First-principles data

When 1T-ZrSe$_{2}$ in P$\bar{3}$m1 is calculated with r2SCAN and r2SCAN+rVV10, the max. polar LO freq. is 264 1/cm. When CuVO$_{3}$F in P$\bar{1}$ is calculated with r2SCAN and HSE06, the max. polar LO freq. is 1047 1/cm. We ran r²SCAN on BeZnSn2As4 in I-4 and found that its max. polar LO freq. is 502 1/cm. When Ce$_{3}$CoAlS$_{7}$ in P6$_{3}$ is calculated with PBEsol+U, the max. polar LO freq. is 482 1/cm. We ran r²SCAN on LiSbS$_{2}$ in C2/c and found that its max. polar LO freq. is 337 1/cm. When half-Heusler HfCoBi is calculated with r²SCAN, the max. polar LO freq. is 264 1/cm. We ran r2SCAN+U and HSE06 on LaYTi2O6 in Pmc21 and found that its max. polar LO freq. is 688 1/cm. When Na3AlH6 in P21/c is calculated with r²SCAN, the max. polar LO freq. is 1486 1/cm.